Calculated properties

Calculations on the reaction O-H* + Ru(EtCp)(NC4H4) → O-Ru(NC4H4)* + EtCpH (Ru(EtCp)(NC4H4) = (ethylcyclopentadienyl)(pyrrolyl)ruthenium) on non-crystalline SiO2 with 4.1 surface OH groups per square nanometer (at a gas pressure of 10 Pa, in a 1.45 nm² simulation cell) with transition-state theory on ωB97M-V//r2SCAN+rVV10 (remark: r2SCAN+rVV10 missed its lab check on sticking probabilities; a lower path may exist; an upper limit; one patch of a glass that a learned potential made; the adsorbed and transition states count from slightly different forms of the surface; the product can fall back, so it assumes a further step that takes 1 s; the reference surface relaxed to a lower form; the slab has a lower form; with estimated vibrations) yield a log10 of the net rate per site in s⁻¹ at 150 °C, for this reaction in the absence of competing ones of -20.4, a log10 of the net rate per site in s⁻¹ at 250 °C, for this reaction in the absence of competing ones of -14.4, a log10 of the net rate per site in s⁻¹ at 350 °C, for this reaction in the absence of competing ones of -11.7 and a log10 of the net rate per site in s⁻¹ at 450 °C, for this reaction in the absence of competing ones of -9.8. With transition-state theory on r2SCAN+rVV10, we obtain for the reaction N-H* + HfCpCl3 → N-Hf(C5H5)Cl2* + HCl (HfCpCl3 = trichloro(cyclopentadienyl)hafnium) on amorphous Si3N4 with 4.3×10¹⁴ cm⁻² NH2 and 4.3×10¹⁴ cm⁻² NH (at a gas pressure of 10 Pa, in a 1.16 nm² simulation cell) (remark: this method missed its lab check on sticking probabilities; its edge-sharing tetrahedra may be unusually reactive; one patch of a glass that a learned potential made; the adsorbed by-product has given its proton to another atom; the slab has a lower form) a log10 of the net rate per site in s⁻¹ at 150 °C, for this reaction in the absence of competing ones of 2.8, a log10 of the net rate per site in s⁻¹ at 250 °C, for this reaction in the absence of competing ones of 2.4, a log10 of the net rate per site in s⁻¹ at 350 °C, for this reaction in the absence of competing ones of 1.5 and a log10 of the net rate per site in s⁻¹ at 450 °C, for this reaction in the absence of competing ones of 0.9. Calculations on the reaction Ru(dmbd)(CO)3 → C9H9O3Ru* + H* (by C-H scission; Ru(dmbd)(CO)3 = tricarbonyl(2,3-dimethylbutadiene)ruthenium) on clean Ru(0001) (at a gas pressure of 10 Pa, in a 1.01 nm² simulation cell) with transition-state theory on r2SCAN+rVV10 (remark: this method missed its lab check on sticking probabilities; other bonds change too; with estimated vibrations) yield a log10 of the net rate per site in s⁻¹ at 150 °C, for this reaction in the absence of competing ones of 4.2, a log10 of the net rate per site in s⁻¹ at 250 °C, for this reaction in the absence of competing ones of 4.1, a log10 of the net rate per site in s⁻¹ at 350 °C, for this reaction in the absence of competing ones of 4.1 and a log10 of the net rate per site in s⁻¹ at 450 °C, for this reaction in the absence of competing ones of 4.1.